compound & space group & system & theory & electron affinity χ [eV] & expt. \\
\hline
copper indium diselenide (CuInSe2) & Pmn21, No. 31 & (100) surface, 4.1 Å slab & HSE06 & 4.2 & CuInSe2 (chalcopyrite, I-42d): electron affinity 4.58 eV (300 K) \\